Calculations on RuNiSi (space group P4/nmm) with GGA-PBEsol (remark: doubtful: the cell is unstable against strain in DFT) yield an elastic modulus C11 of 251.0 GPa, an elastic modulus C12 of 270.5 GPa, an elastic modulus C13 of 194.8 GPa, an elastic modulus C33 of 395.0 GPa and an elastic modulus C44 of 85.36 GPa.
With AM05, we obtain for B2 TiAl (space group Pm-3m) (remark: doubtful: the cell is unstable against strain in DFT) an elastic modulus C11 of 89.17 GPa, an elastic modulus C12 of 134.7 GPa and an elastic modulus C44 of 79.10 GPa.